Calculated properties

When Si₄TaTi₂V in Pmm2 (biaxial ε_∥ = +0.5%, (001) plane) is calculated with DFT-PBE, the longest distance from Ti to its first shell of neighbours is 2.940 Å.
When Cu₂TiZr in Cm (+1% [001] uniaxial strain) is calculated with DFT-PBEsol, the longest distance from Ti to its first shell of neighbours is 3.224 Å and the mean transverse strain is -0.723 %.
We ran DFT-PBEsol on InMn₃SbTi₃ in Amm2 (biaxial ε_∥ = +0.8%, (001) plane) (remark: doubtful) and found that its longest distance from Ti to its first shell of neighbours is 3.167 Å and its strain normal to the (001) plane is -0.551 %.
We ran DFT-PBEsol on Ge₂HfTi in Pmma and found that its longest distance from Ti to its first shell of neighbours is 3.094 Å.
We ran DFT-PBE on ZrTiO₄ (zirconium titanate) in Pmn2₁ and found that its longest distance from Ti to its first shell of neighbours is 2.056 Å.
We ran DFT-PBE on HfPb₂S₆Ti in Pmm2 (at 4 GPa) and found that its longest distance from Ti to its first shell of neighbours is 2.462 Å and its change in volume is -11.02 %.
When C₃Ta₂Ti in Immm (biaxial ε_∥ = -1.5%, (010) plane) is calculated with DFT-PBE, the longest distance from Ti to its first shell of neighbours is 2.229 Å and the strain normal to the (010) plane is 0.497 %.
When LiO₆TiV₂ in Cm (biaxial ε_∥ = -1.6%, (100) plane) is calculated with DFT-PBEsol, the longest distance from Ti to its first shell of neighbours is 2.082 Å and the strain normal to the (100) plane is 1.318 %.